compound; symmetry; system; functional; remark; result
trigonal Mo12Mg7Rb2O32; P3m1, no. 156; -; DFT (r2SCAN); -; magnetic moment 0.0 μ_B/atom
Ba2PdO3; Immm; -; DFT (r2SCAN); -; bulk modulus B_0 97 GPa
CaCu3Ga; I4mm; -; DFT-PBEsol; -; magnetic moment 0.0 μ_B/atom
rhombohedral Au5Ta6C4; R-3m, no. 166; (0001)-oriented surface; RPBE; on (0001), next to Au; "activation barrier E_a for dissociating gaseous H2O on the surface, calculated with the RPBE functional 1.85 eV; E_TS for H2O dissociation in RPBE 1.85 eV; RPBE energy of H2O fragments coadsorbed on neighboring sites 1.56 eV"
monoclinic Pt2Pd5Fe2; C2/m, no. 12; (13-1)-oriented surface; DFT (r2SCAN); -; E_vac − E_F 5.0 eV
LiMg2BeGa3Te8; P-4; -; DFT (r2SCAN); -; E_form -0.7 eV atom⁻¹
orthorhombic Pd6Ba2Si; Immm, no. 71; -; DFT (r2SCAN); -; "density 8.78 g/cm3; atomization energy per atom 4.31 eV atom⁻¹; total DOS at the Fermi energy 0.257 per eV per atom"
tetragonal Sn2Pt5; P4/mmm, no. 123; (113)-oriented surface; DFT (r2SCAN); -; E_vac − E_F 5.0 eV